DFT results

According to B3LYP-D4/C-PCM, the first saddle point along the Ge–Si bond-breaking path for GeH₃-SiH₃ (SiGe cluster model) + H2O in the aqueous phase (3 further explicit waters, in pure water, direct path with no adduct; at this point: Ge-O forms and Ge-Si breaks) has a r(Ge–Si_leaving) of 3.428 angstrom, a magnitude of the imaginary frequency ν‡ of 217 cm^-1, a forming Ge–O bond distance of 1.959 angstrom and a ∠(forming bond, bond to LG) of 169 degrees.